First-principles data

1. ZnInAsSe (space group R3m), +0.5% (0001) biaxial strain: HSE06 lattice constant a 4.222 Å, lattice constant c 20.35 Å, density 5.297 g/cm³, mean distance to the nearest neighbour 2.513 Å, shortest distance from As to its first shell of neighbours 2.447 Å, longest distance from As to its first shell of neighbours 2.591 Å
2. HfZrCr4 (space group F-43m): HSE06 volume 14.6 Å³ per atom
3. Fe$_6$AlGe (space group P4/mmm): HSE06 (remark: doubtful: it relaxed to a cell whose proportions differ from the given one's by over 8%) energy of formation -0.14 eV per atom
4. TlGeSbCl6 (space group P312): PBEsol hole mass (harmonic mean over directions) 0.651 m_e, shear modulus (Hill average) 5.06 GPa, Young's modulus (Hill average) 13.80 GPa, elastic constant C11 29.58 GPa, elastic constant C12 20.12 GPa